Simulation summary

LAK on r2SCAN geometries run on amorphous InGaZnO4, O atom (bonded to 2 In and 1 Ga; to 2 In, 1 Ga and 1 Zn without the defect; 3.88 Å from the defect) at interstitial H (charge -1; as a hydroxyl; nearest metals Zn at 2.4 Å, In at 2.6 Å, In at 2.6 Å, Zn at 2.8 Å and In at 3.2 Å) (remark: such values missed their lab check; a learned potential made the glass; it may ionize in a larger cell; metals trap two of the electrons, and in HSE06 such forms are almost never as stable as charge +1; includes a lasting rearrangement of the glass) finished: quadrupole coupling C_Q of ¹⁷O = 4.83 MHz